First-principles data

* trigonal Cd₂PbSSe₂ in P3̄m1, No. 164, (0001)-plane biaxial strain: +3.6%, cell clamped out of plane: PET-MAD-S 1.6 (machine-learned potential) E_strain 25.23 meV per atom, average in-plane normal stress (+ tensile, − compressive) 4.327 GPa
* Ag2ThN2 in P-3, at 6 GPa: PET-OMat-S (machine-learned potential) cell volume per atom 15.4 Å^3/atom
* cubic Cl₆O₄PbZr₃ in Fm3̄m, No. 225, pressure: 12 GPa: HSE06@PBE calculated band gap E_g 2.90 eV
* rhombohedral InN₂Sc in R3̄m, No. 166: SCAN calculated E_g (direct) 2.973 eV
* orthorhombic Al₇CoCu₄Ir₄ in Cmm2, No. 35, -2.25% equibiaxial strain in (100): LDA magnetic moment per atom 0.11 μB/atom
* cubic H₂V in Fm3̄m, No. 225, at the lattice parameters of TiH₂: LDA lowest q = 0 optical phonon frequency ν_opt (minus sign if imaginary) 996.0 cm⁻¹
* Zr4Fe6AlSb in P-3m1, spins alternating (0001) planes: LAK magnetic moment per atom 0.00 μB/atom
* rhombohedral AlInO₃ in R3c, No. 161: HSE06 calculated band gap E_g 3.85 eV